[DFT-LDA] ordered W0.5Mo0.5S0.5Se1.5 [P3m1, trigonal], +1% biaxial strain in the (0001) plane: calculated E_g = 0.65 eV